Simulation summary

## tetragonal Si5C3Ge2 (space group #119)
r2SCAN results
volume: 14 Å^3/atom

## Hf2InC MAX phase (space group P63/mmc), at 12 GPa
WC results
DOS near EF (about ±0.2 eV): 0.245 states/eV per atom